At the DFT (PBEsol) level, a 2D sheet of CrSSe (on the lattice of VSSe) shows a near-Fermi-level density of states (DOS, window half-width ≈ 0.2 eV) of 0.959 states/eV per atom, a spin polarization near the Fermi level of 77.22 % and a maximum spin magnetic moment on a single atom of 2.077 μB. According to DFT (r2SCAN), fluorite-type TiH<sub>2</sub> (-0.75% biaxial strain in the (110) plane) has a near-Fermi-level density of states (DOS, window half-width ≈ 0.2 eV) of 0.500 states/eV per atom, a mean Fermi speed of 2.027 10⁵ m/s, a ΔE vs. the undeformed cell of -0.766 meV per atom and a mean in-plane normal stress in the tension-positive convention of 1.076 GPa.